Simulation summary

When AuTa2S4 (Imm2) is calculated with r²SCAN, the cell volume per atom is 21.3 A^3/atom. When BaIn2Si3O10 (P21/m) is calculated with r²SCAN, the Si 3p orbital occupancy per atom is 0.9, the occupied Si 3p band centre relative to the VBM is -4.10 eV, the O 2p orbital occupancy per atom is 5.1 and the occupied O 2p band centre relative to the VBM is -2.40 eV.